First-principles data

1. CoCu$_3$Sn$_4$ [P$\bar{3}$m1], (10$\bar{1}$0) surface plane, d$_{slab}$ = 3.5 Å: GGA-PBEsol surface energy σ 1.00 J/m²
2. CoSn$_2$ [I4/mcm], (101) surface plane, d$_{slab}$ = 4.1 Å: GGA-PBE vacuum work function 4.36 eV
3. NbSi$_8$Ti$_3$ [Cm], Hf$_\text{Ti}$ (site 1 of 2), 1 in every 6 substituted: GGA-PBE a 7.138 angstrom, cell length b 7.218 angstrom, lattice parameter c 7.121 angstrom, mean distance between the dopant and its 10 nearest neighbours 2.726 angstrom, atomic volume change ΔΩ/Ω$_0$ 1.908 %
4. Ni23B6 [Fm-3m], Pt substituting for Ni (next to 4 Ni), 1 in 23: PET-OMat-S (machine-learned potential) energy of substitution -0.34 eV